DFT results

Calculations on the 60 Zn atoms in amorphous Ga-Zn oxide (Ga:Zn = 1:5) (defect-free, quenched sample 7) with LAK on r²SCAN geometries (remark: such values missed their lab check; a learned potential made the glass) yield an average absolute nuclear quadrupole coupling constant C_Q of ⁶⁷Zn across all sites of 22.4 MHz, a site-averaged magnitude of the ⁶⁷Zn NMR quadrupolar coupling C_Q (53 sites with 4 O in the first coordination shell) of 21.4 MHz and a site-averaged magnitude of the ⁶⁷Zn NMR quadrupolar coupling C_Q (5 sites with 5 O in the first coordination shell) of 21.5 MHz. With r²SCAN with semicore states, we obtain for the 60 Zn atoms in amorphous indium-zinc oxide (1:5 In:Zn) (undefected host, quenched structure no. 6) (remark: such values missed their lab check; a learned potential made the glass) an average absolute nuclear quadrupole coupling constant C_Q of ⁶⁷Zn across all sites of 21.7 MHz, a site-averaged magnitude of the ⁶⁷Zn NMR quadrupolar coupling C_Q (5 sites with 3 O in the first coordination shell) of 52.6 MHz, a site-averaged magnitude of the ⁶⁷Zn NMR quadrupolar coupling C_Q (50 sites with 4 O in the first coordination shell) of 19.5 MHz and a site-averaged magnitude of the ⁶⁷Zn NMR quadrupolar coupling C_Q (5 sites with 5 O in the first coordination shell) of 13.6 MHz.